DFT results

non-crystalline In–Ga–Zn oxide with [In]:[Ga]:[Zn] = 1:1:2, metal atom (of those within 4 Å) whose 1s level changes most at interstitial H (charge +1); HSE06 on r²SCAN geometries (remark: such values missed their lab check, which had only other elements; a learned potential made the glass; some sites include a lasting rearrangement of the glass); ¹¹⁵In NMR quadrupolar coupling magnitude abs(C_Q), averaged over 6 In sites 200 MHz; lowest absolute value of C_Q(¹¹⁵In) across 6 sites occupied by indium 107 MHz; ¹¹⁵In quadrupole coupling e²qQ/h (C_Q), largest magnitude among 6 sites occupied by In 356 MHz; variability (1 SD) in the magnitude of the ¹¹⁵In QCC (C_Q) across 6 In-occupied sites 95 MHz
In-Zn-O in the amorphous phase (In:Zn at. ratio 5:1), metal atom (of those within 4 Å) whose 1s level changes most at an O vacancy (charge +2); LAK on r²SCAN geometries (remark: such values missed their lab check, which had only other elements; a learned potential made the glass; some sites aren't minima in HSE06; some sites include a lasting rearrangement of the glass); ¹¹⁵In NMR quadrupolar coupling magnitude abs(C_Q), averaged over 28 In sites 254 MHz; lowest absolute value of C_Q(¹¹⁵In) across 28 sites occupied by indium 89 MHz; ¹¹⁵In quadrupole coupling e²qQ/h (C_Q), largest magnitude among 28 sites occupied by In 488 MHz; variability (1 SD) in the magnitude of the ¹¹⁵In QCC (C_Q) across 28 In-occupied sites 90 MHz; mean abs(C_Q) of ¹¹⁵In bonded to 4 O (6 sites) 335 MHz; mean abs(C_Q) of ¹¹⁵In bonded to 5 O (18 sites) 234 MHz
non-crystalline In–Ga–Zn oxide with [In]:[Ga]:[Zn] = 4:2:3, nearest metal to an H on metal at an O vacancy holding one H (charge -1; with two electrons trapped on metals); r²SCAN (remark: such values missed their lab check, which had only other elements; a learned potential made the glass; most sites may ionize in a larger cell; some sites include a lasting rearrangement of the glass; most sites are probably less stable than at charge +1); ¹¹⁵In NMR quadrupolar coupling magnitude abs(C_Q), averaged over 6 In sites 228 MHz; lowest absolute value of C_Q(¹¹⁵In) across 6 sites occupied by indium 153 MHz; ¹¹⁵In quadrupole coupling e²qQ/h (C_Q), largest magnitude among 6 sites occupied by In 320 MHz; variability (1 SD) in the magnitude of the ¹¹⁵In QCC (C_Q) across 6 In-occupied sites 69 MHz
In-Ga-O in the amorphous phase (In:Ga at. ratio 2:1), metal with a share of the trapped electrons at interstitial H (charge -1; with two electrons trapped on metals); LAK on r²SCAN geometries (remark: such values missed their lab check, which had only other elements; a learned potential made the glass; some sites may ionize in a larger cell; some sites aren't minima in HSE06; some sites include a lasting rearrangement of the glass; most sites are probably less stable than at charge +1); mean abs(C_Q) of ¹¹⁵In bonded to 5 O (12 sites) 242 MHz
glassy In2O3, nearest metal to an H on metal at an O vacancy holding two H (charge 0); r²SCAN (remark: such values missed their lab check, which had only other elements; a learned potential made the glass; some sites aren't minima in HSE06; some sites include a lasting rearrangement of the glass); ¹¹⁵In NMR quadrupolar coupling magnitude abs(C_Q), averaged over 14 In sites 259 MHz; lowest absolute value of C_Q(¹¹⁵In) across 14 sites occupied by indium 141 MHz; ¹¹⁵In quadrupole coupling e²qQ/h (C_Q), largest magnitude among 14 sites occupied by In 465 MHz; variability (1 SD) in the magnitude of the ¹¹⁵In QCC (C_Q) across 14 In-occupied sites 84 MHz; ¹¹⁵In NQCC magnitude abs(C_Q), averaged over the 4 sites where it is bonded to 4 O and 1 H 279 MHz; ¹¹⁵In NQCC magnitude abs(C_Q), averaged over the 6 sites where it is bonded to 5 O and 1 H 266 MHz
In-Zn-O in the amorphous phase (In:Zn at. ratio 2:1), metal atom (of those within 4 Å) whose 1s level changes most at interstitial H (charge +1); r²SCAN (remark: such values missed their lab check, which had only other elements; a learned potential made the glass; some sites include a lasting rearrangement of the glass); ¹¹⁵In NMR quadrupolar coupling magnitude abs(C_Q), averaged over 18 In sites 243 MHz; lowest absolute value of C_Q(¹¹⁵In) across 18 sites occupied by indium 123 MHz; ¹¹⁵In quadrupole coupling e²qQ/h (C_Q), largest magnitude among 18 sites occupied by In 398 MHz; variability (1 SD) in the magnitude of the ¹¹⁵In QCC (C_Q) across 18 In-occupied sites 72 MHz; mean abs(C_Q) of ¹¹⁵In bonded to 5 O (11 sites) 260 MHz; mean abs(C_Q) of ¹¹⁵In bonded to 6 O (6 sites) 217 MHz